Calculations on Se on O's site in monoclinic HfO2 (P21/c) (on the O site with 3 Hf neighbours at a mean 2.08 Å, net spin 0 μB at charge +2 and 1 μB at charge +1) with DD-r2SCAN (remark: it has rearranged away from the named sites; one charge is never the lowest (negative U)) yield a ΔQ (+2/+1) of 4.96 amu^½ Å and a maximum atomic displacement between charge states +2 and +1 of 0.37 Å.

With HSE06, we obtain for Sc on Ga's site next to a vacancy of Ga in wurtzite GaN (P63mc) (net spin 1 μB at charge -2 and 0 μB at charge -3) a ΔQ (-2/-3) of 1.67 amu^½ Å and a maximum atomic displacement between charge states -2 and -3 of 0.10 Å.

Calculations on the Zn(Si) defect in diamond cubic Si (Fd3̄m) (total magnetic moment 1 μB for q = -1 and 0 μB for q = -2) with r2SCAN (remark: this level is far from its measurements) yield a ΔQ (-1/-2) of 0.94 amu^½ Å and a maximum atomic displacement between charge states -1 and -2 of 0.05 Å.

With HISS, we obtain for the Rh(Si) defect in β-N₄Si₃ (P6₃/m) (total magnetic moment 1 μB for q = -4 and 0 μB for q = -5) (remark: an unsure charge correction) a ΔQ (-4/-5) of 2.72 amu^½ Å and a maximum atomic displacement between charge states -4 and -5 of 0.24 Å.

Calculations on the S(O)-V(O) associate in alpha-quartz O₂Si (N↑ − N↓ equivalent to 1 μB at q = +1 and 0 μB at q = 0, higher-lying local minimum at q = 0) with HISS (remark: one charge is never the lowest (negative U)) yield a ΔQ (+1/0) of 2.69 amu^½ Å and a maximum atomic displacement between charge states +1 and 0 of 0.38 Å.

Calculations on C on O's site in β-Ga2O3 (C2/m) (on the O site with 3 Ga neighbours at a mean 1.87 Å, net spin 1 μB at charge +1 and 0 μB at charge 0) with r2SCAN (remark: one charge is never the lowest (negative U)) yield a ΔQ (+1/0) of 2.29 amu^½ Å and a maximum atomic displacement between charge states +1 and 0 of 0.19 Å.

With HISS, we obtain for the Coᵢ defect in α-Al₂O₃ (total magnetic moment 0 μB for q = -1 and 1 μB for q = -2) a ΔQ (-1/-2) of 7.72 amu^½ Å and a maximum atomic displacement between charge states -1 and -2 of 0.84 Å.

Calculations on the Gaᵢ defect in monoclinic GaInO₄Zn (P2/m) (cation-ordered structure, total magnetic moment 0 μB for q = +3 and 1 μB for q = +2, metastable configuration at q = +3) with HSE06 (remark: the same atoms are lower as another defect; one charge is never the lowest (negative U)) yield a ΔQ (+3/+2) of 2.34 amu^½ Å and a maximum atomic displacement between charge states +3 and +2 of 0.19 Å.

With HSE06, we obtain for an O vacancy near the interface of SiO2 on Si3N4 (0.4 Å into the amorphous Si3N4 from interface 2, at a site bonded to 2 Si) (remark: one site in one model; the glass itself may hold the carrier; this method missed its lab check; includes rebonding) a ΔQ (+2/0) of 10.8 amu^½ Å.

With HISS, we obtain for W on Si's site in 4H-SiC (P63mc) (on the quasi-cubic site of Si, net spin 0 μB at charge +2 and 1 μB at charge +1) a ΔQ (+2/+1) of 0.71 amu^½ Å and a maximum atomic displacement between charge states +2 and +1 of 0.05 Å.

With HSE06, we obtain for an O vacancy near the interface in HfO₂/SiO₂/Si(110) (1.0 Å into the amorphous SiO2 from interface 2, the first interface of SiO2 with HfO2, at a site bonded to 2 Hf + 1 Si) (remark: one site in one model; one charge is only metastable; includes a wider rearrangement of the stack; this method missed its lab check; includes rebonding) a ΔQ (+2/0) of 15.3 amu^½ Å.

With HISS, we obtain for the S(O) defect in monoclinic O₂Zr (O site with Zr coordination number 3 and average bond distance 2.09 Å, supercell moment 1 μB for charge +5, 0 μB for charge +4, metastable atomic arrangement for charge +4) (remark: it has rearranged away from the named sites; one charge is never the lowest (negative U); an unsure charge correction) a ΔQ (+5/+4) of 2.38 amu^½ Å and a maximum atomic displacement between charge states +5 and +4 of 0.15 Å.